How well do first-principles methods describe MoCl4 (C2/m)?

Formation energy. Calculations give -1.187 eV/atom with vdW-DF, -1.091 eV/atom with rVV10 and -1.158 eV/atom with r2SCAN+rVV10. Measurements give -504.2 kJ/mol, or -1.045 eV/atom (formation enthalpy, monoclinic, 298 K).